Compound & Symmetry & Method & Volume [Å³ per atom] \\
\hline
BaN3Cl & P21/m & HSE06 & 19.7 \\